First-principles data

With r2SCAN, we obtain for interstitial C paired with Mn substituting for Cu in Cu (space group Fm$\bar{3}$m) (cell with 108 lattice sites, defect–defect distance 1.86 Å, 4 bridging host atoms, C 5-fold coordinated to Cu) a Mn site moment, m(Mn) of 3.33 Bohr magnetons and a C site moment, m(C) of 0.15 Bohr magnetons.